We ran DFT (PBEsol) on the (100) face of platinum dibismuthide (I4/mmm) (5.1 Å thick film) and found that its work function is 4.1 eV. We ran WC on the (110) face of WMoN (I4₁md) (7.5 Å thick film) and found that its work function is 4.3 eV. We ran DFT (PBEsol) on the (001) face of Zr₂TiN₃ (Immm) (9.4 Å thick film) and found that its work function is 2.8 eV. We ran DFT (PBE) on the (010) face of MoGeSi (Cmmm) (8.1 Å thick film) and found that its work function is 4.4 eV. When the (110) face of Heusler TiCo₂Sn (Fm-3m) (4.2 Å thick film) is calculated with DFT (r2SCAN) (remark: doubtful), the work function is 4.3 eV. When the (001) face of pyrite-type nickel disulphide (Pa-3) (11.0 Å thick film) is calculated with DFT (PBE), the work function is 5.0 eV. When the (10-10) surface of BiPd (P63/mmc) (11.1 Å film) is calculated with DFT (PBEsol), the work function is 4.3 eV. We ran optB88-vdW on the (010) face of orthorhombic platinum monosilicide (Pnma) (9.0 Å thick film) and found that its work function is 5.2 eV. As measured, PtSi (Pnma) has a work function of 5.4 eV (approximate mid-value of reported values).